trigonal ordered TiSe<sub>1.5</sub>Te<sub>0.5</sub> (P3m1, #156)
functional: PET-OMat-S (machine-learned potential)
remark: doubtful: it includes the strain energy of another functional's geometry
E<sub>form</sub>: -0.90 eV per atom